{"formula": "tetragonal ordered AlP0.2Sb0.8", "sg": "No. 82", "case": "neutral Sb vacancy (V_Sb), 40-atom supercell, referenced to the pure elements", "xc": "SCAN", "remark": "doubtful: it includes the strain energy of another functional's geometry", "defect formation energy [eV]": 3.68}
{"formula": "trigonal HfTa5C6", "sg": "No. 164", "case": "neutral C vacancy (V_C) (site 2 of 3), 48-atom supercell, referenced to the pure elements", "xc": "r2SCAN+SOC", "remark": "doubtful: it includes the strain energy of another functional's geometry", "defect formation energy [eV]": 0.60}
{"formula": "Nb3WVC5", "sg": "R3m", "case": "neutral Nb vacancy (site 2 of 3), 40-atom cell, from the pure elements", "xc": "r2SCAN", "remark": "doubtful", "defect formation energy [eV]": 4.10}
{"formula": "tetragonal ordered YCu2Ga0.5Al1.5", "sg": "No. 115", "case": "neutral Ga antisite on the Y site (Ga_Y), 30-atom supercell, referenced to the pure elements", "xc": "PET-OMAD-S (machine-learned potential)", "defect formation energy [eV]": 2.97}
{"formula": "tetragonal TiMn2Al", "sg": "No. 123", "case": "neutral Ti antisite on the Al site (Ti_Al), 32-atom supercell, referenced to the pure elements", "xc": "PET-OMat-S (machine-learned potential)", "defect formation energy [eV]": 0.25}
{"formula": "hexagonal LaAgCuZn3", "sg": "No. 187", "case": "neutral Cu vacancy (V_Cu), 36-atom supercell, referenced to the pure elements", "xc": "MACE-MPA-0 (machine-learned potential)", "defect formation energy [eV]": 0.76}
{"formula": "monoclinic Al2S3", "sg": "No. 12", "case": "neutral Al vacancy (V_Al) (6-fold site), 60-atom simulation cell, Al-rich chemical potentials", "xc": "HSE06", "remark": "doubtful: it includes the strain energy of another functional's geometry", "defect formation energy [eV]": 7.05}
{"formula": "hexagonal Zn4Al3", "sg": "No. 176", "case": "neutral Zn vacancy (V_Zn) (next to 3 Al and 9 Zn), 28-atom simulation cell, Al-rich chemical potentials", "xc": "HSE06", "remark": "doubtful: it includes the strain energy of another functional's geometry", "defect formation energy [eV]": 0.14}